compound & symmetry & method & volume [Å³ per atom] \\
\hline
Ba3Mn2V4O14F2 & C2/m & r2SCAN+U & 14.6 \\